Relaxed structures from a DFT study of Ag on Al's site in Ga3AlAs4 (P-43m)

They can include metastable forms and reference structures, such as a clean host or a free molecule. Learned potentials proposed many of the starting structures, and made any amorphous part.

A periodic cell (AgAl5As24Ga18, charge +2, net moment 2 μB), relaxed in DD-RSH-CAM with forces of up to 0.12 eV/Å left:
48
Lattice="-5.6712 -5.6712 5.6712 -5.6712 5.6712 5.6712 -5.6712 0 -11.3425" pbc="T T T"
As -7.17 -1.47 -9.778
As -7.099 1.418 -7.069
Ga -8.492 -2.836 -5.74
Al -5.682 -0.01 -5.668
Ga -8.482 2.84 -5.618
As -7.101 -1.436 -4.258
As -9.923 1.416 -4.261
As -4.281 1.421 -4.279
As -9.824 -4.21 -4.157
Ga -14.12 0.049 -2.887
Ga -8.507 -0.006 -2.852
Ga -2.878 -0.022 -2.874
Ga -11.399 -2.838 -2.833
Ga -11.271 2.834 -2.808
Ga -5.662 2.82 -2.826
As -15.463 -1.447 -1.487
As -7.088 -4.246 -1.413
As -9.916 -1.424 -1.432
As -4.276 -1.407 -1.422
As -12.731 1.411 -1.427
As -7.091 1.406 -1.425
As -9.917 4.255 -1.376
Ga -8.513 -2.843 -0.002
Al -11.323 -0.007 0.002
Al -5.686 0.006 -0.006
Ag -0.022 -0.005 -0.01
Ga -8.495 2.812 0.011
As -12.72 -1.414 1.422
As -7.105 -1.402 1.397
As -9.927 1.41 1.414
As -4.272 1.427 1.418
As -7.094 4.274 1.405
Ga -5.657 -2.807 2.796
Ga -8.51 0.004 2.837
Ga -11.341 2.826 2.829
Ga -5.72 2.861 2.838
Ga -14.137 -0.076 2.875
Ga -2.889 0.047 2.887
As -7.181 -4.164 4.158
As -9.938 -1.401 4.246
As -4.294 -1.42 4.269
As -7.091 1.429 4.262
Ga -8.506 2.862 5.641
Ga -8.545 -2.81 5.685
Al -11.341 -0.003 5.665
Al -5.676 0.026 5.668
As -7.074 -1.418 7.052
As -9.935 1.422 7.076

A periodic cell (AgAl5As24Ga18, charge +4), relaxed in DD-RSH-CAM with forces of up to 0.10 eV/Å left:
48
Lattice="-5.6712 -5.6712 5.6712 -5.6712 5.6712 5.6712 -5.6712 0 -11.3425" pbc="T T T"
As -7.095 1.416 -7.068
Ga -8.467 -2.812 -5.732
Al -5.685 -0.015 -5.65
Ga -8.499 2.836 -5.599
As -9.925 1.401 -4.253
As -4.28 1.429 -4.265
As -9.821 -4.206 -4.172
As -7.099 -1.421 -4.24
Ga -2.902 -0.071 -2.879
Ga -11.397 -2.831 -2.822
Ga -8.502 -0.01 -2.83
Ga -5.682 2.806 -2.822
Ga -11.249 2.853 -2.832
As -15.512 -1.456 -1.492
As -7.083 -4.24 -1.416
As -9.904 -1.431 -1.42
As -4.313 -1.403 -1.412
As -12.741 1.426 -1.437
As -7.095 1.407 -1.405
As -9.924 4.278 -1.382
Ga -8.516 -2.864 -0.003
Al -11.322 -0.006 -0.015
Al -5.712 -0.005 0.018
Ag -0.017 0.012 0.013
Ga -8.512 2.809 -0.004
As -12.717 -1.407 1.409
As -7.122 -1.436 1.421
As -9.927 1.413 1.408
As -4.289 1.425 1.44
As -7.104 4.281 1.386
As -1.539 -1.482 1.508
Ga -5.631 -2.83 2.815
Ga -8.527 -0.017 2.827
Ga -11.352 2.809 2.816
Ga -5.775 2.855 2.829
Ga -14.126 -0.077 2.873
Ga -2.891 0.056 2.88
As -7.204 -4.208 4.17
As -9.937 -1.421 4.234
As -4.286 -1.426 4.273
As -7.105 1.4 4.251
Al -11.347 -0.014 5.643
Ga -8.532 2.835 5.589
Ga -8.559 -2.817 5.721
Al -5.683 0.019 5.675
As -7.084 -1.425 7.075
As -9.94 1.414 7.07
Ga -8.468 0.064 8.462

A periodic cell (AgAl5As24Ga18, charge +3, net moment 1 μB), relaxed in DD-RSH-CAM:
48
Lattice="-5.6712 -5.6712 5.6712 -5.6712 5.6712 5.6712 -5.6712 0 -11.3425" pbc="T T T"
Ga -8.573 0.065 -8.435
As -7.08 1.43 -7.061
Ga -8.472 -2.819 -5.727
Al -11.34 0.041 -5.667
Al -5.669 -0.006 -5.655
Ag -11.344 5.636 -5.663
Ga -8.485 2.857 -5.622
As -12.724 -1.411 -4.285
As -9.917 1.436 -4.258
As -9.826 -4.198 -4.173
As -7.094 -1.412 -4.248
Ga -2.879 -0.061 -2.869
Ga -11.381 -2.828 -2.826
Ga -8.501 0.009 -2.84
Ga -5.668 2.828 -2.818
Ga -11.271 2.872 -2.836
As -15.471 -1.408 -1.51
As -7.078 -4.232 -1.415
As -9.903 -1.413 -1.418
As -4.299 -1.403 -1.416
As -12.734 1.436 -1.439
As -7.08 1.41 -1.404
As -9.915 4.276 -1.385
Ga -8.506 -2.843 0.001
Al -11.325 0.01 -0.01
Al -5.686 0.005 0.018
Ga -8.501 2.817 -0.001
As -9.935 -4.236 1.416
As -12.712 -1.401 1.418
As -7.104 -1.421 1.43
As -9.921 1.415 1.41
As -4.278 1.438 1.441
As -7.091 4.278 1.392
As -1.55 -1.42 1.529
Ga -5.623 -2.834 2.83
Ga -8.506 0.007 2.843
Ga -11.342 2.826 2.819
Ga -5.731 2.873 2.836
Ga -14.129 -0.064 2.87
As -7.189 -4.2 4.186
As -9.922 -1.405 4.249
As -4.287 -1.413 4.289
As -7.087 1.437 4.26
Ga -8.518 2.859 5.619
Ga -8.539 -2.814 5.72
Al -11.341 -0.002 5.656
As -9.927 1.429 7.069
Ga -8.434 0.06 8.435

A periodic cell (AgAl5As24Ga18), relaxed in DD-RSH-CAM:
48
Lattice="-5.6712 -5.6712 5.6712 -5.6712 5.6712 5.6712 -5.6712 0 -11.3425" pbc="T T T"
As -7.136 1.424 -7.082
Ga -8.53 -2.906 -5.664
Al -5.724 -0.009 -5.698
Ga -8.523 2.908 -5.679
As -7.119 -1.433 -4.273
As -4.319 1.419 -4.31
As -9.948 1.464 -4.276
As -9.835 -4.342 -4.145
Ga -14.067 0 -2.93
Ga -8.534 0.011 -2.867
Ga -2.933 -0.023 -2.931
Ga -11.332 -2.9 -2.845
Ga -5.69 -2.838 -2.839
Ga -5.671 2.834 -2.832
Ga -11.351 2.898 -2.846
As -9.937 -1.419 -1.43
As -4.29 -1.406 -1.43
As -12.735 1.418 -1.431
As -7.101 1.4 -1.429
As -9.927 4.256 -1.39
Ga -8.519 -2.829 -0.001
Al -11.336 0.001 0.002
Al -5.697 -0.001 0.001
Ga -8.515 2.81 0
As -12.742 -1.404 1.432
As -7.095 -1.423 1.429
As -9.929 1.402 1.432
As -4.297 1.422 1.426
As -7.104 4.259 1.391
As -1.541 -1.334 1.532
Ga -5.698 -2.901 2.844
Ga -5.677 2.901 2.842
Ga -14.099 -0.024 2.932
Ga -8.495 0.01 2.865
Ga -2.963 0.01 2.925
As -7.198 -4.342 4.148
As -4.328 -1.477 4.314
As -9.916 -1.427 4.271
As -12.716 1.423 4.311
As -7.08 1.464 4.273
Ga -8.504 -2.901 5.651
Al -11.31 -0.005 5.697
Al -5.68 0.022 5.671
Ga -8.505 2.906 5.675
Ag -5.681 5.651 5.672
As -7.031 -1.48 7.024
As -9.895 1.424 7.084
As -9.821 -1.331 9.815

A periodic cell (AgAl5As24Ga18, charge +1, net moment 1 μB), relaxed in DD-RSH-CAM with forces of up to 0.10 eV/Å left:
48
Lattice="-5.6712 -5.6712 5.6712 -5.6712 5.6712 5.6712 -5.6712 0 -11.3425" pbc="T T T"
As -7.101 1.425 -7.066
Ga -8.505 -2.86 -5.693
Al -5.689 -0.004 -5.67
Ga -8.5 2.892 -5.669
As -7.108 -1.419 -4.263
As -4.279 1.427 -4.268
As -9.935 1.469 -4.271
As -9.866 -4.269 -4.19
Ga -14.073 0.023 -2.935
Ga -8.525 0.018 -2.858
Ga -2.889 -0.04 -2.881
Ga -11.361 -2.861 -2.836
Ga -5.686 -2.839 -2.845
Ga -5.671 2.836 -2.823
Ga -11.328 2.892 -2.838
As -15.461 -1.352 -1.535
As -7.076 -4.243 -1.396
As -9.926 -1.414 -1.427
As -4.296 -1.406 -1.424
As -12.74 1.426 -1.435
As -7.094 1.404 -1.417
As -9.922 4.265 -1.389
Ga -8.515 -2.829 0.002
Al -11.335 0.008 -0.002
Al -5.693 0.001 0.01
Ga -8.51 2.816 0.002
As -12.732 -1.404 1.426
As -7.1 -1.42 1.438
As -9.927 1.407 1.423
As -4.292 1.426 1.433
As -7.096 4.266 1.396
As -1.582 -1.369 1.559
Ga -5.66 -2.865 2.843
Ga -5.684 2.897 2.84
Ga -14.134 -0.038 2.883
Ga -8.5 0.018 2.864
Ga -2.951 0.043 2.94
As -7.171 -4.267 4.201
As -9.919 -1.415 4.267
As -4.316 -1.441 4.313
As -7.08 1.469 4.27
Ga -8.523 -2.853 5.696
Al -11.334 0.002 5.676
Al -5.674 0.046 5.673
Ga -8.522 2.888 5.661
Ag -5.685 5.514 5.68
As -7.029 -1.44 7.029
As -9.916 1.423 7.08
